r2SCAN+rVV10//rev-vdW-DF2 run on MoF6/HCOOH process for Mo, MoF6(g) + 3 HCOOH(g) → Mo(s) + 3 CO2(g) + 6 HF(g) (remark: this method missed its lab check, putting depositions too far uphill) finished: reaction energy from total electronic energies = 1.75 eV, ΔG at 200 °C with each gas at 1 bar = -1.59 eV, ΔG at 300 °C with each gas at 1 bar = -2.24 eV, ΔG at 400 °C with each gas at 1 bar = -2.90 eV
RPBE//rev-vdW-DF2 run on reaction Ru(acac)2(CO)2(g) → Ru(s) + Hacac(g) + 3 CH2CO(g) + CO(g), Hacac: acetylacetone (enol), acac: acetylacetonate (remark: this method missed its lab check, putting depositions too far uphill) finished: reaction energy from total electronic energies = 4.22 eV, ΔG at 200 °C with each gas at 1 bar = 0.59 eV, ΔG at 300 °C with each gas at 1 bar = -0.08 eV, ΔG at 400 °C with each gas at 1 bar = -0.74 eV